Formula & Symmetry & Case & Functional & Remark & Result \\
\hline
solid Gd(C8H17N2)3 (C8H17N2 has SMILES CC[N-]C(C)=NC(C)(C)C) & - & molecular crystal, space group P21/c, 4 formula units per primitive cell & rev-vdW-DF2 & - & ρ 1.384 g/cc; unit-cell length along the unique axis 19.348 Å \\
reduced-density amorphous InGaZnO4 (ρ = 5.53 g cm⁻³) & - & Zn atom (bonded to 3 O and 1 H; to 3 O without the defect; 1.72 Å from the defect) at interstitial H (charge -1; as H on metal; nearest metals Zn at 1.7 Å, Zn at 1.7 Å, Ga at 3.3 Å, Zn at 3.5 Å and In at 3.7 Å) & DFT (r2SCAN) & not checked against measurements; a learned potential made the glass; usually not the lowest form at this charge; without the cell's charged background, about 0.2 eV higher per unit of positive charge; with the core hole its sign may differ & Zn 1s binding energy shift without final-state effects, relative to the Zn average in the defect-free film -0.25 eV; ΔEB(Zn 1s, initial state) with respect to the same site in the defect-free cell -0.33 eV \\
Li_i in a-SiBCN:H (8% H) & - & total charge +1, sample mean over the set of cells & DFT (r2SCAN) & not checked against measurements; the glass is a bond-switching model; the guest binds to a flaw of the glass in some cells & Em (10 Å, from lowest-energy site) 1.21 eV \\
gaseous Si(OH)2(OEt)2 & - & name: diethoxydihydroxysilane & ωB97M-V without VV10//ωB97X-D3(BJ) & not checked against measurements & static isotropic electronic polarizability α_iso 13.1 Å3 \\
gas-phase reaction GeH2(C2H4) → GeH2 + C2H4 & - & - & ωB97M-V//PBE0-D3(BJ) & not checked against measurements & enthalpy of bond dissociation at 298 K 66.7 kJ/mol; G(products) − G(reactants) at 298 K and 1 bar 24 kJ/mol; G(products) − G(reactants) at 500 K and 1 bar -4 kJ/mol; G(products) − G(reactants) at 700 K and 1 bar -32 kJ/mol \\
CpH adsorbed on α-cristobalite SiO2(101) with 4.9 single silanols per nm² & - & coverage 0.61 × 10¹⁴ cm⁻², molecular state & RPBE-D3//r2SCAN+rVV10 & the same calculation in r2SCAN+rVV10 missed its lab check & E_ads (negative for stable adsorption) -0.52 eV \\
diamond cubic Si & Fd-3m & platinum substitutional (PtSi), lowest-energy configuration for each charge state & hybrid DFT (HSE06) & the spin is unsure & P_min (q = 0), lowest principal value of the elastic dipole tensor Pij (P > 0 for expansion) -6.3 eV; median of the three elastic dipole tensor eigenvalues for the defect with charge 0 (positive when the crystal tends to expand) -6.0 eV; largest principal value of the elastic dipole tensor in charge state 0 (positive for lattice expansion) 8.4 eV \\
the gas-phase dissociative ionization e⁻ + TeHI → TeH⁺ + I + 2 e⁻ & - & - & B2GP-PLYP-D3(BJ)//ωB97X-D3(BJ) & not checked against measurements & thermodynamic threshold energy at 0 K 10.54 eV \\
CCCCC adspecies on the Si termination of NbSi2(10-12) & - & - & RPBE//rev-vdW-DF2 & the same calculation in rev-vdW-DF2 missed its lab check & energy of formation from CH4(g) and H2(g) 9.35 eV \\
W & Im-3m & La substituting for W at the unstable stacking fault for 1/2[11-1] slip on (112) & DFT (r2SCAN) & not checked against measurements & E_seg at the site nearest the fault plane, negative for binding -1.982 eV \\
a-Al2O3-coated a-SiO2 & - & Al atom (bonded to 4 O at 1.73 to 1.84 Å; 3.1 Å from the defect's centre; 2.9 Å into the amorphous Al2O3 from the interface) at interstitial H (charge -1; 2.2 Å into the amorphous Al2O3 from the interface) in a stack & PBEsol ΔSCF on HSE06 geometries & atoms' shifts narrowly missed their lab check; one small model of the interface; includes a wider rearrangement of the stack; the frozen core made Al's shifts 12% off in test molecules & Al 2p core-level shift with respect to the mean binding energy in the interior of a-Al2O3 without the defect 0.19 eV; aluminum 2p chemical shift excluding final-state screening, referred to the average photoemission line inside the amorphous Al2O3 film without the defect 0.08 eV; total minus initial-state Al 2p BE shift, both measured from the mean line inside the amorphous Al2O3 with the defect absent 0.11 eV \\
aqueous [Ti(C3H6NO2)(OH)3(H2O)] & - & distorted octahedral, singlet, ligand bound by 1 amine N and 1 carboxyl O; ligand, in any protonation state: L-alaninate & ωB97M-V/SMD//B3LYP-D4 with no outer waters & - & Ti–O(carboxyl) Wiberg bond index 0.48; Ti–N(amine) Wiberg bond index 0.34; min. Ti–O(hydroxo) Wiberg bond order (WBO) 0.93; Ti–OH Wiberg bond order (highest value) 0.98; Wiberg bond index (WBI) of the Ti–water bond 0.21 \\
single-layer CuInP2S6 with the CuInP2S6 structure & - & at -1% biaxial strain, in a form with the mobile ion in the middle plane, moved towards the other metal, on the polar form's lattice & DFT (r2SCAN) & not checked against measurements & energy difference ΔE vs. the polar structure 252.06 meV per 10-atom cell \\
gaseous ZrEtCl3⁻ & - & doublet, anion of: trichloro(ethyl)zirconium & ωB97X-D3(BJ) & - & r(Zr-C) (center to ligand) 2.255 Å; r(Zr-Cl) (center to ligand) 2.444 Å; C-Zr-Cl bond angle (min.) 95 degrees; maximum C-Zr-Cl angle 126 degrees; min ∠Cl-Zr-Cl 104 degrees; largest chlorine–zirconium–chlorine bond angle 135 degrees \\
the reaction Si2H6* + Cl* → SiH3SiH2* + HCl* on Rh(111) precovered with 6.0 Cl per nm² & - & 1.01 nm² cell & RPBE//rev-vdW-DF2 & not checked against measurements; it may split as it lands; a bond is so stretched that an adsorbate may be little more than its pieces; an adsorbed state may be short-lived & ΔE_rxn (species adsorbed separately) -1.50 eV \\
gaseous [Cd(OiPr)2]2 & - & - & PBE0-D3(BJ) & - & electric dipole moment 0.01 D; energy of the highest-lying occupied molecular orbital -6.80 eV; computed HOMO/LUMO gap, ΔEH-L 5.58 eV; ZPE 1024.0 kJ/mol; S⦵(298 K) 750 J/(mol K); ω of the strongest IR band (harmonic) 1192 cm^-1 \\
W-substituted SnO2 (P42/mnm, 2.08% of the Sn sublattice, dopant concentration 5.7×10²⁰ cm⁻³) & - & neutral dopants on a regular lattice, r2SCAN cell of the dopant-free crystal, SOC off & LAK on r2SCAN geometries & the same calculation in HSE06 missed its lab check & computed Eg(doped) − Eg(undoped), taken between host-like band edges 0.052 eV \\
gas-phase reaction Al(CH3)Cl2 → AlCl + CH3Cl & - & - & optB88-vdW//PBE0-D3(BJ) & the same calculation in ωB97M-V missed its lab check on main-group barriers & ΔH‡_298 (single step) 376.9 kJ/mol \\
gas-phase dissociative electron attachment e⁻ + InMe2(iBu) → InMe2⁻ + iBu & - & - & ωB97M-V//ωB97X-D3(BJ) & not checked against measurements & thermodynamic threshold energy at 0 K 1.39 eV \\
gas-phase dissociative ionization e⁻ + tBu-dad → (CH3)3CNCHCNC(CH3)3⁺ + H + 2 e⁻ & - & parent molecule: 1,4-di-tert-butyl-1,4-diazabutadiene & PBE0-D3(BJ)//ωB97X-D3(BJ) & - & thermodynamic threshold energy at 0 K 9.52 eV \\
4H-SiC & P63mc & interstitial F next to interstitial F, 4H polytype, charge -1, spin 1/2, about Cs symmetry, nucleus: F with 1 Si at 1.70 Å, part of the defect, 2.21 Å from the atom with the most spin, mean of 2 alike & hybrid DFT (HSE06) & this charge is never the stable one; in a test radical the isotropic part was over 25% off the all-electron value & ¹⁹F principal hyperfine coupling constant (smallest in magnitude) 243 MHz; middle-magnitude ¹⁹F HFC tensor principal component 244 MHz; principal value of A(¹⁹F) with the largest magnitude 460 MHz; core-polarization contribution to the isotropic ¹⁹F hyperfine constant -43.0 MHz \\
ZrO2 (polar orthorhombic, Pca2_1) co-doped with Al on 12.5% and Ti on 6.25% of cation sites, with charge-compensating vacancies on 3.12% of the O sublattice & - & zero pressure, one Zr26Al4Ti2O62 SQS & r2SCAN+rVV10 & - & V/N_cation 33.27 Å3; avg. polar displacement of anions vs. ideal fluorite lattice sites 0.156 Å \\
HfO2 (polar orthorhombic, Pca2_1) co-doped with Y on 6.25% and Sc on 6.25% of cation sites, with charge-compensating vacancies on 3.12% of the O sublattice & - & zero stress, single Hf28Y2Sc2O62 SQS, homogeneous polarization switching via the tetragonal phase & DFT (r2SCAN) & the same calculation in r2SCAN+rVV10 missed its lab check; real films switch at far lower fields & forward intrinsic coercive field (maximum-slope estimate from the switching path) 10.1 MV/cm; backward-switching intrinsic Ec, from the steepest gradient of the energy–polarization path 8.5 MV/cm \\
amorphous phase of In-Ga-Zn-O with 4:2:3 cation stoichiometry & - & O atom (bonded to 3 In and 1 Ga; 2.50 Å from the defect) at an O vacancy holding two H (charge 0; as two H on metals; the missing O was bonded to 3 In; nearest metals In at 2.0 Å, In at 2.2 Å, In at 2.3 Å, Ga at 3.0 Å and Zn at 3.1 Å) & LAK on r2SCAN geometries & such values missed their lab check; a learned potential made the glass & oxygen-17 quadrupolar coupling C_Q -2.76 MHz \\